[HISS] monoclinic hafnium dioxide (space group P21/c, monoclinic), complex formed by scandium substituting for hafnium and a copper interstitial defect (Sc(Hf)–Cu(i)), total spin moment of 1 μB in the +1 charge state and 0 μB in the 0 charge state (remark: such values missed their lab check): vertical emission energy for radiative capture of an electron by the defect in charge state +1 = 1.67 eV, vertical absorption energy for exciting an electron from the defect at charge 0 to the conduction band = 4.99 eV